Simulation summary

| Formula | Symmetry | Method | Energy separation between the two highest valence bands [eV] |
|---|---|---|---|
| KYGeCl6 | P-31c, No. 163 | r²SCAN+rVV10 | 0.00 |
| C5H9NO6S | P-1, No. 2 | r²SCAN+rVV10 | 0.03 |
| PbSiF6 | R-3m, No. 166 | DFT-r2SCAN | 0.37 |
| KLiCd3O4 | Cm, No. 8 | DFT-r2SCAN | 0.01 |
| La3Cu3As4 | I-43d, No. 220 | DFT-r2SCAN | 0.00 |
| Ba3CaRe2N6 | P-3m1, No. 164 | DFT-r2SCAN | 0.55 |
| BaSrZn2F8 | I-4 | DFT-r2SCAN | 0.26 |
| BaPtF | R-3m, No. 166 | DFT-r2SCAN | 0.12 |
| Cs2TaClF6 | C2/m | DFT-r2SCAN | 0.16 |
| C7H7Cl2N | P21/c | r²SCAN+rVV10 | 0.00 |
| Cs2CeAg2Te4 | C2/m, No. 12 | r²SCAN+rVV10 | 0.26 |
| RbNaCa2Cl6 | R3, No. 146 | r²SCAN+rVV10 | 0.00 |
| Cs2AgCl5 | I4mm, No. 107 | r²SCAN+rVV10 | 0.25 |
| C18H15N3O | P2_1, No. 4 | r²SCAN+rVV10 | 0.07 |
| NaTlF2 | P4/nmm, No. 129 | r²SCAN+rVV10 | 0.46 |
| Li2SrCdCl6 | C2/c | r²SCAN+rVV10 | 0.00 |
| RbHgAsCl6 | P312, No. 149 | r²SCAN+rVV10 | 0.34 |
| AlSnO3 | P-31m, No. 162 | DFT-r2SCAN | 0.53 |
| SrTmNpO6 | P-31c, No. 163 | DFT-r2SCAN | 0.00 |
| C9H10ClN3O5Ru | P-1, No. 2 | r²SCAN+rVV10 | 0.06 |
| Cs2AgLaI6 | P-3m1 | r²SCAN+rVV10 | 0.00 |
| Na2U2O7 | C2/m | DFT-r2SCAN | 0.21 |
| chalcopyrite Ga0.5Al0.5As | I-42d, No. 122 | DFT-r2SCAN | 0.00 |
| Li3ReH8 | Cm, No. 8 | DFT-r2SCAN | 2.59 |